DFT results

Calculations on BaNi₂Sn₂O₇ (I4/mmm) with MS0 (remark: not the ground state; doubtful: it includes the strain energy of another functional's geometry) yield a formation energy of -1.8 eV per atom.

Calculations on MgGa4O7 (C2/c) (at 3 GPa) with HSE06 yield a computed band gap of 4.6 eV.